## glassy InGaZnO$_{4}$, O atom (bonded to 2 In and 1 Ga; 2.96 Å from the defect) at an O vacancy (charge 0; the missing O was bonded to 2 Ga and 1 Zn; nearest metals Ga at 1.4 Å, Ga at 1.5 Å, Zn at 2.8 Å, In at 2.9 Å and In at 3.4 Å)
HSE06 on r2SCAN geometries results
remark: such values missed their lab check; a learned potential made the glass; includes a lasting rearrangement of the glass
nuclear quadrupole coupling constant C_Q of ¹⁷O: 5.64 MHz